Calculated properties

Br3ClPdTl2 (space group Amm2)
functional: r²SCAN+rVV10
electrons per atom (filled shells, Tl 6s): 2.0
band centre from the valence band top (filled shells, Tl 6s): -3.82 eV
electrons per atom (filled shells, Tl 6p): 0.8
electrons per atom (filled shells, Pd 4d): 8.9
band centre from the valence band top (filled shells, Pd 4d): -2.14 eV
electrons per atom (filled shells, Br 4p): 5.3

Cs6AuBr3F2 (space group C2/m)
functional: r²SCAN+rVV10
electrons per atom (filled shells, Cs 5p): 6.0
band centre from the valence band top (filled shells, Cs 5p): -7.50 eV
electrons per atom (filled shells, Au 5d): 9.9
band centre from the valence band top (filled shells, Au 5d): -1.35 eV
electrons per atom (filled shells, Br 4p): 5.8
band centre from the valence band top (filled shells, Br 4p): -1.39 eV

CuGaMnSe3 (space group Cm)
functional: DFT (r2SCAN)
electrons per atom (filled shells, Cu 3d): 9.8
band centre from the valence band top (filled shells, Cu 3d): -1.74 eV
electrons per atom (filled shells, Mn 3d): 5.3
band centre from the valence band top (filled shells, Mn 3d): -3.37 eV
electrons per atom (filled shells, Ga 4s): 1.1
band centre from the valence band top (filled shells, Ga 4s): -8.00 eV

C12H15NO8S (space group P21)
functional: r²SCAN+rVV10
electrons per atom (filled shells, N 2p): 3.4
band centre from the valence band top (filled shells, N 2p): -4.57 eV
electrons per atom (filled shells, S 3p): 1.5
band centre from the valence band top (filled shells, S 3p): -6.80 eV

LaScYZn (space group P4mm)
functional: DFT (r2SCAN)
electrons per atom (filled shells, La 5d): 2.7
band centre from the Fermi level (filled shells, La 5d): -0.97 eV
electrons per atom (filled shells, La 4f): 0.1
band centre from the Fermi level (filled shells, La 4f): -0.55 eV
electrons per atom (filled shells, Y 4d): 2.2
band centre from the Fermi level (filled shells, Y 4d): -1.27 eV

Cl3ITh (space group C2/m)
functional: r²SCAN+rVV10
electrons per atom (filled shells, Th 6d): 2.1
electrons per atom (filled shells, Th 5f): 0.6
band centre from the valence band top (filled shells, Th 5f): -1.77 eV
electrons per atom (filled shells, I 5p): 5.2
band centre from the valence band top (filled shells, I 5p): -1.14 eV
electrons per atom (filled shells, Cl 3p): 5.3

AuIn2Na3 (space group Fd-3m)
functional: DFT (r2SCAN)
electrons per atom (filled shells, Au 5d): 9.6
band centre from the Fermi level (filled shells, Au 5d): -4.76 eV
electrons per atom (filled shells, In 5s): 1.4
band centre from the Fermi level (filled shells, In 5s): -5.24 eV
electrons per atom (filled shells, In 5p): 2.5
band centre from the Fermi level (filled shells, In 5p): -2.44 eV

Au2LaY (space group P4/mmm)
functional: DFT (r2SCAN)
electrons per atom (filled shells, Au 5d): 9.6
band centre from the Fermi level (filled shells, Au 5d): -4.94 eV